{"formula": "Pd2Si", "sg": "P-62m", "case": "jump of one host Pd atom into a neighboring Pd vacancy, 2.82 Å jump with fractional vector -0.34, 0, 0.5, from the 3f Pd site to the 3g Pd site", "xc": "LAK + a wind-force scattering model", "remark": "the same calculation in r2SCAN missed its lab check; the crystal distorts easily, so it may depend on the cell; its sign is often wrong in transition metals", "electron-wind coefficient K = Z*_wind ρ for current along the jump (negative for a push along the electron flow) [uOhm cm]": -186}
{"formula": "gaseous MoF4(OH)", "case": "name: tetrafluoro(hydroxo)molybdenum", "xc": "binary-encounter-Bethe (BEB) theory on Hartree-Fock orbitals with an ωB97M-V threshold", "remark": "not checked against measurements; Hartree-Fock's electronic state may differ from DFT's", "total cross section for ionization by electron impact at 100 eV [Å²]": 8.53, "total cross section for ionization by electron impact at 200 eV [Å²]": 8.03, "total cross section for ionization by electron impact at 500 eV [Å²]": 5.40, "total cross section for ionization by electron impact at 1000 eV [Å²]": 3.46}